orthorhombic TiRh3In2 (#65) was studied in MACE-MPA-0 (machine-learned potential), where its bulk modulus B equals 142 GPa.
monoclinic In5N2As2Sb (#8) was studied in GGA-PBEsol, where its bulk modulus B equals 70 GPa.
Within MACE-MPA-0 (machine-learned potential), orthorhombic Ta2Ti3NbMo10 (#38) is found to have a bulk modulus B of 236 GPa.
orthorhombic HfZrSn (#62) was studied in MACE-MPA-0 (machine-learned potential), where its bulk modulus B equals 105 GPa.
Within GGA-PBEsol, triclinic Be2GeSiAs2P2 (#1) is found to have a bulk modulus B of 86 GPa.
Within GGA-PBEsol, monoclinic NaZn2AlSeS3 (#8) is found to have a bulk modulus B of 58 GPa.
Within r²SCAN, tetragonal Ba4Sr2AlGaO2 (#139) is found to have a bulk modulus B of 37 GPa.
Na2ZnSnS4 (I-42m) was studied in PET-MAD-S 1.6 (machine-learned potential), where its bulk modulus B equals 41 GPa.
Within PET-OMAD-S (machine-learned potential), cubic Pd3Te4 (#227) is found to have a bulk modulus B of 84 GPa.
Within r²SCAN, monoclinic Ba4Mg4SiGe3 (#6) is found to have a bulk modulus B of 33 GPa.
rhombohedral CaYPS (#160) was studied in PET-MAD-S 1.6 (machine-learned potential), where its bulk modulus B equals 63 GPa.
Within PET-MAD-S 1.6+D3(BJ) (machine-learned potential), HgZnSSe (Cm) is found to have a bulk modulus B of 60 GPa.
tetragonal Cd2SePo (#122) was studied in GGA-PBEsol, where its bulk modulus B equals 43 GPa.
monoclinic KLiMgO2 (#12) was studied in GGA-PBEsol, where its bulk modulus B equals 59 GPa.
triclinic Au2Cu13 (#2) was studied in PET-OMAD-S (machine-learned potential), where its bulk modulus B equals 154 GPa.
stannite Ag2CdGeSe4 was studied in PET-OMAD-S (machine-learned potential), where its bulk modulus B equals 54 GPa.
monoclinic La3RuTe (#12) was studied in GGA-PBEsol, where its bulk modulus B equals 51 GPa.
Within GGA-PBEsol, monoclinic BaCuBiSe3 (#11) is found to have a bulk modulus B of 43 GPa.
orthorhombic LuNiIn2 (#63) was studied in GGA-PBEsol, where its bulk modulus B equals 96 GPa.
tetragonal Pt2PdCu3 (#123) was studied in GGA-PBEsol, where its bulk modulus B equals 211 GPa.
Within PET-MAD-S 1.6+D3(BJ) (machine-learned potential), orthorhombic AgAlTeSe (#24) is found to have a bulk modulus B of 50 GPa.
Within r²SCAN, CdZn3Se3Te (R3m) is found to have a bulk modulus B of 57 GPa.
Within SevenNet-0 (machine-learned potential), monoclinic Sr6N2OF3 (#12) is found to have a bulk modulus B of 61 GPa.
triclinic Cd4At7Cl (#1) was studied in r²SCAN, where its bulk modulus B equals 7 GPa.